Q: What does DD-RSH-CAM give for the point defect V_S in orthorhombic Cd3SeS2 (Fdd2) (8a site at (0, 0, 0.13)) (remark: further charges may be stable)?
A: The E(2+/0) - E_VBM is 1.59 eV and the E_CBM - E(2+/0) is 0.84 eV.

Task: estimate the r2SCAN meta-GGA result for the (010) surface of monoclinic AlNbO4 (P2/c) (outermost layer 2 O, subsurface Al, from the bulk band edges).
Answer: ionization energy 7.53 eV

Task: estimate the HSE06 hybrid DFT result for the point defect Gd_Ag in rhombohedral K3Ag3As2 (R-3m) (remark: 4f levels left out).
Answer: E(2+/+) - E_VBM 0.28 eV, E_CBM - E(2+/+) 1.36 eV, E(+/0) - E_VBM 1.05 eV and E_CBM - E(+/0) 0.59 eV

Task: estimate the r2SCAN+rVV10 with HSE06 band edges result for the point defect Sn_Bi in monoclinic BiIn2GaS6 (P21/m).
Answer: E(+/0) - E_VBM 1.03 eV, E_CBM - E(+/0) 1.69 eV, E(0/-) - E_VBM 1.11 eV and E_CBM - E(0/-) 1.61 eV

Q: What does r2SCAN+rVV10 give for orthorhombic NbS2 (Cmcm)?
A: The E_exf per unit area is 22.8 meV/Å², the E_exf per atom is 73 meV per atom, the monolayer E_vac − E_VBM is 6.33 eV and the monolayer electron affinity χ is 6.05 eV.

Q: What does HSE06 hybrid DFT give for the (110) surface of AgNb3O8 (Ibam) (ending in O over O and 2 O, from the bulk band edges)?
A: The electron affinity (EA) is 5.38 eV.

Task: estimate the r2SCAN meta-GGA result for the (110) surface of orthorhombic YBO2Te (Cmc21) (outermost layer Te, subsurface Y, from the bulk band edges).
Answer: electron affinity (EA) 3.28 eV

Q: What does r2SCAN meta-GGA give for the (100) surface of orthorhombic YScPt2Ga4 (Amm2) (outermost layer Ga, subsurface ScPt and, on the other side, outermost layer Ga, subsurface YPt)?
A: The surface energy γ̄ (mean of top and bottom surfaces) is 1.57 J/m2 and the mean direction-averaged surface stress (tensile positive) is 1.7 N/m.